DFT (r2SCAN) run on Si (elemental silicon) in Fd-3m, cleavage along the (310) plane, a cut that shares one atomic plane's atoms between the two sides (remark: this cut was chosen for its relaxed work, and a flat one may break fewer bonds) finished: traction at a rigid opening displacement of 1.05 Å = 28.0 GPa, traction at a rigid opening displacement of 1.4 Å = 18.1 GPa, traction at a rigid opening displacement of 1.9 Å = 9.80 GPa, traction at a rigid opening displacement of 2.6 Å = 2.68 GPa, traction at a rigid opening displacement of 3.6 Å = 0.71 GPa
DFT (r2SCAN) run on Rh (metallic rhodium) in Fm-3m, (111) cleavage through a layer of substitutional Mn on Rh sites, 4.0 Mn per nm² or 1 per 4 primitive cells of the plane, neutral cell, cut between atomic planes 2.19 Å apart (remark: r2SCAN probably overstates the clean faces' magnetism) finished: traction at a rigid opening displacement of 0.25 Å = 27.5 GPa, traction at a rigid opening displacement of 0.45 Å = 32.9 GPa, traction at a rigid opening displacement of 0.65 Å = 31.4 GPa, traction at a rigid opening displacement of 0.9 Å = 26.1 GPa, traction at a rigid opening displacement of 1.4 Å = 15.1 GPa, traction at a rigid opening displacement of 2.2 Å = 5.04 GPa
DFT (r2SCAN) run on Cu in Fm-3m, cleavage through a sheet of Cr on Cu sites in the (100) plane, 3.92 Cr per nm² or 1 per 4 primitive cells of the plane, neutral cell, cut between atomic planes 1.79 Å apart finished: traction at a rigid opening displacement of 2.2 Å = 4.87 GPa
DFT (r2SCAN) run on PtSi (platinum monosilicide) in Pnma, cleavage along the (001) plane, MnP-type structure, axes b < a < c, cut between atomic planes 0.98 Å apart, with Si outermost on both sides (remark: in r2SCAN the structure is unstable, or nearly so, even before it's strained) finished: traction at a rigid opening displacement of 1.05 Å = 18.4 GPa, traction at a rigid opening displacement of 1.4 Å = 12.6 GPa, traction at a rigid opening displacement of 1.9 Å = 6.29 GPa, traction at a rigid opening displacement of 2.6 Å = 2.00 GPa, traction at a rigid opening displacement of 3.6 Å = 0.56 GPa